{"formula": "lithium fluoride", "sg": "No. 225", "expt.": "band gap = 13.7 eV (rock salt, mostly low-temperature values)", "xc": "DFT-PBE", "calculated electronic band gap [eV]": 9.40}
{"formula": "MgO6Si2Zn", "sg": "No. 146", "case": "ε_biax = +0.5% in the (10-10) plane", "xc": "MACE-MPA-0 (machine-learned potential)", "E_strain [meV per atom]": 0.478, "direction-averaged in-plane stress σ_ip (positive for tension) [GPa]": 1.664}
{"formula": "Re3N", "sg": "P-6m2", "case": "+2% biaxial strain in the (11-20) plane", "xc": "DFT-PBEsol", "remark": "doubtful: the k-mesh, or the interpolation on it, may be too coarse", "DOS within ~0.2 eV of E_F [states/eV per atom]": 0.462, "⟨v_F⟩ [10⁵ m/s]": 5.790}
{"formula": "O5SbTa", "sg": "No. 63", "case": "external pressure of 1.5 GPa", "xc": "HSE06@PBE", "calculated smallest direct gap [eV]": 2.902}